DFT results

Q: What does PBE give for the (110) face of L10 PdFe (3.8 Å slab)?
A: The magnetization M is 1.75 Bohr magnetons per atom.

Task: estimate the LDA result for Cu2Sb-type MnAlGe (space group P4/nmm).
Answer: magnetization M 0.56 Bohr magnetons per atom
Experimentally, it has a saturation moment per atom of 0.567 μB (Cu2Sb type).